Simulation summary

r²SCAN run on Rb2CdSnS4 (space group C2/c) finished: D_calc = 3.63 g/cm³, energy relative to the most stable decomposition products = -8 meV atom⁻¹, cohesive energy of the solid = 3.25 eV per atom
r²SCAN run on K3Zn2(OH)2F5 (space group C2) finished: D_calc = 3.65 g/cm³, energy relative to the most stable decomposition products = 45 meV atom⁻¹, cohesive energy of the solid = 3.70 eV per atom